First-principles data

## amorphous SiO2 film surface with an areal OH density of 4.1/nm², bis(acetylacetonato)dicarbonylruthenium adsorbed on a full inhibitor layer of (dimethylamino)trimethylsilane (bound by SiMe3(NMe2) + H* → SiC3H9* + C2H7N; 2.8 per nm²), 1.45 nm² cell
transition-state theory on HSE06-D3(BJ)//r2SCAN+rVV10 results
remark: not checked against measurements; one patch of a glass that a learned potential made; the slab has a lower form; with estimated vibrations
k_B T² d ln k_des/dT for molecular desorption at 250 °C: 0.78 eV
lg(k_des/s⁻¹), molecular desorption, T = 150 °C: 9.4
lg(k_des/s⁻¹), molecular desorption, T = 250 °C: 11.2
lg(k_des/s⁻¹), molecular desorption, T = 350 °C: 12.4

## bare copper(111), bis(ethylcyclopentadienyl)ruthenium adsorbed on a full inhibitor layer of hexafluoroacetylacetone (enol) (bound by Hhfac → C5HO2F6* + ½ H2; 2.7 per nm²), less one molecule per cell,, 1.48 nm² cell
transition-state theory on rev-vdW-DF2//r2SCAN+rVV10 results
remark: not checked against measurements; the inhibitors move aside, over an unknown barrier; with estimated vibrations
k_B T² d ln k_des/dT for molecular desorption at 250 °C: 0.98 eV
lg(k_des/s⁻¹), molecular desorption, T = 150 °C: 6.5
lg(k_des/s⁻¹), molecular desorption, T = 250 °C: 8.8
lg(k_des/s⁻¹), molecular desorption, T = 350 °C: 10.3

## amorphous HfO2 film surface with an areal OH density of 6.7/nm², methoxo(methyl)bis(methylcyclopentadienyl)hafnium adsorbed on a full inhibitor layer of butanethiol (bound by BuSH + OH* → C4H9S* + H2O; 3.3 per nm²), less one molecule per cell,, 1.19 nm² cell
transition-state theory on rev-vdW-DF2//r2SCAN+rVV10 results
remark: not checked against measurements; one patch of a glass that a learned potential made; with estimated vibrations
k_B T² d ln k_des/dT for molecular desorption at 250 °C: 0.72 eV
lg(k_des/s⁻¹), molecular desorption, T = 150 °C: 10.2
lg(k_des/s⁻¹), molecular desorption, T = 250 °C: 11.8
lg(k_des/s⁻¹), molecular desorption, T = 350 °C: 12.9

## bare Ru(0001), tricarbonyl(trimethylenemethane)ruthenium adsorbed on a full inhibitor layer of 2,2,6,6-tetramethyl-3,5-heptanedione (enol) (bound by Hthd → C11H19O2* + ½ H2; 1.9 per nm²), less one molecule per cell,, 1.57 nm² cell
transition-state theory on rev-vdW-DF2//r2SCAN+rVV10 results
remark: not checked against measurements; with estimated vibrations
k_B T² d ln k_des/dT for molecular desorption at 250 °C: 1.01 eV
lg(k_des/s⁻¹), molecular desorption, T = 150 °C: 6.2
lg(k_des/s⁻¹), molecular desorption, T = 250 °C: 8.5
lg(k_des/s⁻¹), molecular desorption, T = 350 °C: 10.0

## bare TiN(100), methoxytrimethylsilane adsorbed, 1.16 nm² cell
transition-state theory on r2SCAN+rVV10 results
remark: not checked against measurements
k_B T² d ln k_des/dT for molecular desorption at 250 °C: 0.93 eV
log₁₀ of the Arrhenius prefactor for desorption of the intact molecule, in s⁻¹, at 250 °C: 18.5
lg(k_des/s⁻¹), molecular desorption, T = 150 °C: 7.5
lg(k_des/s⁻¹), molecular desorption, T = 250 °C: 9.6
lg(k_des/s⁻¹), molecular desorption, T = 350 °C: 11.0
lg(k_des/s⁻¹), molecular desorption, T = 450 °C: 12.0

## bare molybdenum(110), 1-hexene adsorbed, 1.12 nm² cell
transition-state theory on rev-vdW-DF2//r2SCAN+rVV10 results
remark: this method missed its lab check on desorption
k_B T² d ln k_des/dT for molecular desorption at 250 °C: 2.07 eV
lg(k_des/s⁻¹), molecular desorption, T = 150 °C: -5.6
lg(k_des/s⁻¹), molecular desorption, T = 250 °C: -0.9
lg(k_des/s⁻¹), molecular desorption, T = 350 °C: 2.3
lg(k_des/s⁻¹), molecular desorption, T = 450 °C: 4.6

## amorphous Al2O3 with 7.2 OH per nm², MoOCl4 adsorbed on a full inhibitor layer of acetylacetone (enol) (bound by Hacac + OH* → C5H7O2* + H2O; 3.6 per nm²), less one molecule per cell,, 1.11 nm² cell
transition-state theory on rev-vdW-DF2//r2SCAN+rVV10 results
remark: not checked against measurements; a better pose may have been missed; one patch of a glass that a learned potential made; the slab has a lower form; with estimated vibrations
k_B T² d ln k_des/dT for molecular desorption at 400 °C: 0.51 eV
lg(k_des/s⁻¹), molecular desorption, T = 250 °C: 11.6
lg(k_des/s⁻¹), molecular desorption, T = 400 °C: 12.7

## NH2/NH-terminated amorphous Si3N4 (4.3 NH2/nm², 4.3 NH/nm²), tricarbonyl(trimethylenemethane)ruthenium adsorbed on a full inhibitor layer of pivalic acid (bound by tBuCOOH + NH2* → C5H9O2* + NH3; 3.4 per nm²), less one molecule per cell,, 1.16 nm² cell
transition-state theory on rev-vdW-DF2//r2SCAN+rVV10 results
remark: not checked against measurements; one patch of a glass that a learned potential made; the slab has a lower form; with estimated vibrations
k_B T² d ln k_des/dT for molecular desorption at 250 °C: 0.52 eV
lg(k_des/s⁻¹), molecular desorption, T = 150 °C: 11.3
lg(k_des/s⁻¹), molecular desorption, T = 250 °C: 12.5

## OH-terminated a-WO3 (4.1 OH/nm²) as a model for tungsten native oxide, bis(ethylcyclopentadienyl)ruthenium adsorbed on a full inhibitor layer of butylphosphonic acid (bound by BuPO3H2 + OH* → PC4H10O3* + H2O; 1.4 per nm²), 1.46 nm² cell
transition-state theory on HSE06-D3(BJ)//r2SCAN+rVV10 results
remark: not checked against measurements; its electronic state is in doubt; one patch of a glass that a learned potential made; with estimated vibrations
k_B T² d ln k_des/dT for molecular desorption at 250 °C: 1.03 eV
lg(k_des/s⁻¹), molecular desorption, T = 150 °C: 5.9
lg(k_des/s⁻¹), molecular desorption, T = 250 °C: 8.3
lg(k_des/s⁻¹), molecular desorption, T = 350 °C: 9.9

## bare W(110), HfI4 adsorbed on a full inhibitor layer of (dimethylamino)trimethylsilane (bound by SiMe3(NMe2) → SiC5H14N* + ½ H2; 2.0 per nm²), less one molecule per cell,, 1.48 nm² cell
transition-state theory on r2SCAN+rVV10 results
remark: not checked against measurements; with estimated vibrations
k_B T² d ln k_des/dT for molecular desorption at 250 °C: 4.79 eV
log₁₀ of the Arrhenius prefactor for desorption of the intact molecule, in s⁻¹, at 250 °C: 18.8
lg(k_des/s⁻¹), molecular desorption, T = 150 °C: -38.2
lg(k_des/s⁻¹), molecular desorption, T = 250 °C: -27.3
lg(k_des/s⁻¹), molecular desorption, T = 350 °C: -19.9

## amorphous Ta2O5 with 4.7 OH per nm², bis(ethylcyclopentadienyl)ruthenium adsorbed on a full inhibitor layer of ethanol (bound by EtOH + OH* → C2H5O* + H2O; 4.7 per nm²), less one molecule per cell,, 1.27 nm² cell
transition-state theory on HSE06-D3(BJ)//r2SCAN+rVV10 results
remark: not checked against measurements; one patch of a glass that a learned potential made; the slab has a lower form; with estimated vibrations
k_B T² d ln k_des/dT for molecular desorption at 250 °C: 0.82 eV
lg(k_des/s⁻¹), molecular desorption, T = 150 °C: 8.5
lg(k_des/s⁻¹), molecular desorption, T = 250 °C: 10.4
lg(k_des/s⁻¹), molecular desorption, T = 350 °C: 11.6

## Cu2O(100) with a bridging OH density of 5.6 nm⁻², as a model of the native oxide on Cu, MoCl5 adsorbed on a full inhibitor layer of acetic acid (bound by AcOH + OH* → C2H3O2* + H2O; 5.6 per nm²), 1.43 nm² cell
transition-state theory on rev-vdW-DF2//r2SCAN+rVV10 results
remark: not checked against measurements; its electronic state is in doubt; with estimated vibrations
k_B T² d ln k_des/dT for molecular desorption at 400 °C: 0.59 eV
lg(k_des/s⁻¹), molecular desorption, T = 250 °C: 11.1
lg(k_des/s⁻¹), molecular desorption, T = 400 °C: 12.4
lg(k_des/s⁻¹), molecular desorption, T = 550 °C: 13.1